At the DFT-HSE06 level, an O vacancy with added N near the interface of amorphous SiO2 on β-Ga2O3(-201) (1.0 Å into the β-Ga2O3 from interface 1) (remark: one site in one model; a metastable level; the defect moves or rebonds away from this site; includes a wider rearrangement of the stack; this method missed its lab check) shows a (+3/+2) trap energy level above the β-Ga₂O₃ valence band (ET − EV) of 2.43 eV.

According to TASK, C on O's site with added H near the interface of amorphous Al2O3 on β-Ga2O3(-201) (0.8 Å into the β-Ga2O3 from interface 1) (remark: one site in one model; one charge is only metastable; the passivant doesn't stay bonded at the defect; the defect moves or rebonds away from this site; includes a wider rearrangement of the stack; an unsure charge correction; the same calculation in HSE06 missed its lab check) has a (+6/+5) trap energy level above the β-Ga₂O₃ valence band (ET − EV) of -0.12 eV.